| crystal | symmetry | functional | result |
|---|---|---|---|
| rhombohedral La₃S₄ | No. 166 | DFT-HSE06 | computed E_gap 0.00 eV |
| trigonal Al₂MoO₆ | No. 162 | DFT-PBEsol | stiffness matrix element C13 162.4 GPa; stiffness matrix element C33 412.9 GPa; stiffness matrix element C44 211.0 GPa; Poisson's ratio (Voigt–Reuss–Hill average) 0.226; aggregate compressional wave velocity V_P 9.841 km s⁻¹; S-wave velocity of the polycrystalline material 5.853 km s⁻¹ |
| tetragonal MgLi₂SiTe₄ | No. 121 | DFT-PBEsol | stiffness matrix element C33 33.50 GPa; stiffness matrix element C44 9.99 GPa; median of the optical transition energies 4.660 eV; Poisson's ratio (Voigt–Reuss–Hill average) 0.348; aggregate compressional wave velocity V_P 3.222 km s⁻¹; S-wave velocity of the polycrystalline material 1.554 km s⁻¹ |
| tetragonal HfZnBi | No. 139 | DFT-r2SCAN | average DOS within approximately ±0.2 eV of the Fermi level 0.432 states/eV per atom |